Al2B2MgO7 [R-3, No. 148] was studied in HSE06, where its calculated least direct gap equals 6.80 eV, its density equals 2.52 g/cm³ and its energy above competing phases equals 21 meV/atom.
CsLi2P [Pmmn, No. 59] was studied in r2SCAN, where its calculated least direct gap equals 1.31 eV.
CaF6LiY [P3, No. 143] was studied in HSE06, where its calculated least direct gap equals 10.42 eV.
Within r2SCAN, RaNiMn2O6 [Cm] is found to have a calculated least direct gap of 2.02 eV.
Within PBE, B2 BaTe is found to have a calculated least direct gap of 1.08 eV.
Within r2SCAN+D4, Cl5H3NSb [Cm, No. 8] is found to have a calculated least direct gap of 1.53 eV.
LiAlGeSe4 [I-4] was studied in HSE06, where its calculated least direct gap equals 3.15 eV.
Within HSE06, Ba2O6ThTi [Fm-3m, No. 225] is found to have a calculated least direct gap of 4.54 eV, a density of 7.03 g/cm³ and an energy above competing phases of 96 meV/atom.
Within r2SCAN, cubic IrNiO6Sr2 is found to have a calculated least direct gap of 0.78 eV.
Lu2MgO6Ti [Ibca, No. 73] was studied in r2SCANh, where its calculated least direct gap equals 4.19 eV, its density equals 7.11 g/cm³ and its energy above competing phases equals 90 meV/atom.
Within HSE06, LuPaO4 [I41/amd] is found to have a calculated least direct gap of 4.50 eV.
Al2B3Mn3O12 [Ia-3d, No. 230] was studied in r2SCAN+U, where its calculated least direct gap equals 0.62 eV.
As2Ba2Cd [Cmc21, No. 36] was studied in HSE06, where its calculated least direct gap equals 1.03 eV.
Within HSE06, Cl4Cs2I2Pt [I4/mmm, No. 139] is found to have a calculated least direct gap of 0.79 eV.
Within HSE06, CdF6MgTl2 [P4/mmm, No. 123] is found to have a calculated least direct gap of 5.11 eV, a density of 6.91 g/cm³ and an energy above competing phases of 21 meV/atom.
Within HSE06, AgCsI2 [I4/mcm, No. 140] is found to have a calculated least direct gap of 3.76 eV.